DFT results

transition-state theory on optB88-vdW//r2SCAN+rVV10 predicts that the reaction [C2H2N3]* + Ru(tmm)(CO)3 → [C2H2N3]Ru(tmm)(CO)2* + CO (Ru(tmm)(CO)3 = tricarbonyl(trimethylenemethane)ruthenium) at a full inhibitor layer of 1,2,4-triazole (bound by triazole + NH2* → C2H2N3* + NH3; 3.4 per nm²), less one molecule per cell, on amorphous Si$_{3}$N$_{4}$ film surface with NH$_{2}$ and NH site densities of 4.3 and 4.3 nm⁻², respectively (supercell area 1.16 nm², p$_{gas}$ = 10 Pa) (remark: not checked against measurements; from a constrained structure, not a true saddle; its edge-sharing tetrahedra may be unusually reactive; one patch of a glass that a learned potential made; the slab has a lower form; with estimated vibrations) has an Arrhenius E$_{a}$ of the reaction from the adsorbed state at 250 °C of 1.05 eV, a base-10 logarithm of the unimolecular rate constant from the adsorbed state in s⁻¹ at 250 °C of 3.4, a base-10 logarithm of the reverse rate coefficient in s⁻¹ at 250 °C of 11.3 and a log10 of the probability of reaction per gas-surface collision at 250 °C of -6.0.

LAK on r2SCAN geometries gives a Zn atom (bonded to 5 O; 3.27 Å from the defect) at interstitial H (charge -1; as a hydroxyl; nearest metals Zn at 2.5 Å, In at 2.7 Å, Zn at 2.7 Å, In at 3.0 Å and Ga at 3.1 Å) in amorphous In-Ga-Zn-O (In:Ga:Zn = 2:2:1) (remark: such values missed their lab check; a learned potential made the glass; metals trap two of the electrons, and in HSE06 such forms are almost never as stable as charge +1; the sign means little, as η is near 1) a zinc-67 quadrupolar coupling C_Q of 19.1 MHz.

harmonic transition-state theory on r2SCAN+rVV10//rev-vdW-DF2 predicts that the decomposition of surface-bound CH$_{3}$CH to surface-bound CH$_{3}$ and CH on aluminum-terminated Al$_{3}$Ta(110) (remark: the same calculation in rev-vdW-DF2 missed its lab check on barriers) has a log10 of the forward rate coefficient in s⁻¹ at 200 °C of -1.5, a log10 of the forward rate coefficient in s⁻¹ at 300 °C of 1.1, a log10 of the forward rate coefficient in s⁻¹ at 400 °C of 2.9 and a 300 °C reverse rate constant per site at unit coverages, log10(k/s⁻¹) of 1.5.

HSE06 on r2SCAN geometries gives an O atom (bonded to 2 In and 1 Zn; 3.23 Å from the defect) at an O vacancy (charge +2; the missing O was bonded to 3 In; nearest metals In at 2.3 Å, In at 2.5 Å, In at 2.7 Å, Ga at 3.2 Å and Ga at 3.6 Å) in low-density non-crystalline InGaZnO$_{4}$ (mass density 4.75 g/cm³) (remark: such values missed their lab check; a learned potential made the glass) an oxygen-17 quadrupolar coupling C_Q of 6.13 MHz.

PBEsol + dilute-defect thermodynamics with r2SCAN vibrations predicts that the Ni self-interstitial (Ni$_{\mathrm{i}}$) in Ni2 Si1 [Pnma] ((Ni-Ni)_Ni dumbbell interstitial, ~⟨010⟩ orientation) (remark: not checked against measurements) has a log10 of the equilibrium defect concentration per lattice site at 400 °C in the stoichiometric crystal of -22.7, a log₁₀ of the thermal-equilibrium defect concentration per lattice site at 400 °C for an 0.2 at.% Ni excess of -21.1 and a log₁₀ of the thermal-equilibrium defect concentration per lattice site at 400 °C for an 0.2 at.% Si excess of -27.1.

DFT (r2SCAN) gives C on Si's site next to In on Si's site in diamond cubic Si [Fd-3m] (charge -1) (remark: such values missed their lab check; one k-point can split like atoms by about 0.3 eV; the frozen core may make Si's shifts 10 to 20% too large) an initial-state chemical shift of the Si 2p binding energy with respect to the defect-free host, averaged over 3 atoms located 2.5 Å from the center of the defect of 0.25 eV, an initial-state chemical shift of the Si 2p binding energy with respect to the defect-free host, averaged over 3 atoms located 3.2 Å from the center of the defect of -0.72 eV, an initial-state chemical shift of the Si 2p binding energy with respect to the defect-free host, averaged over 5 atoms located 3.8 Å from the center of the defect of -0.19 eV, a Si 2p initial-state CLS (binding-energy scale, perfect-crystal reference) of one atom at a distance of 4.1 Å from the defect centre of -0.36 eV, an initial-state chemical shift of the Si 2p binding energy with respect to the defect-free host, averaged over 4 atoms located 4.2 Å from the center of the defect of -0.36 eV and an initial-state chemical shift of the Si 2p binding energy with respect to the defect-free host, averaged over 3 atoms located 4.6 Å from the center of the defect of -0.28 eV.

transition-state theory on r2SCAN+rVV10 gives the reaction Mo(CO)6 → Mo(CO)5* + CO* at a full inhibitor layer of trimethoxy(propyl)silane (bound by Si(nPr)(OMe)3 → SiC5H13O2* + CH2O* + ½ H2; 2.0 per nm²), less one molecule per cell, on clean (110) surface of molybdenum (supercell area 1.54 nm², p$_{gas}$ = 10 Pa) (remark: not checked against measurements; from a constrained structure, not a true saddle; the inhibitors move aside, over an unknown barrier; with estimated vibrations) a base-10 logarithm of the reverse rate coefficient in s⁻¹ at 250 °C of 7.4 and a log10 of the probability of reaction per gas-surface collision at 250 °C of 0.0.

HISS gives interstitial fluorine in amorphous indium zinc oxide (In:Zn = 5:1) (fluoride when the charge is -1, F bridging In, Zn and Zn at 2.17, 2.27 and 2.35 Å respectively, Fermi level at the CB minimum, chemical potential set by ½F$_{2}$) (remark: a learned potential made the glass; not checked against measurements; one site in one model) a defect formation energy E^f[X^q] for q = -1 of -3.03 eV.